{"compound": "a-Ta2O5", "system": "reaction Ta-O + H2O → Ta-OH + H-O of one molecule with one Ta-O bond, in the pre-reaction complex at one representative 2.05 Å Ta–O bond, attacked Ta coordinated by 6 O, leaving O by 3 Ta at 108° and 124° to that bond", "method": "r2SCAN+rVV10", "remark": "a learned potential made the glass; other bonds change too", "distance of the departing oxygen atom from the attacked tantalum atom [Å]": 2.16, "distance between the attacked Ta and the O of the molecule [Å]": 2.55, "O(molecule)–H(transferred) distance [Å]": 1.02, "distance between the leaving O and the transferred H [Å]": 2.47}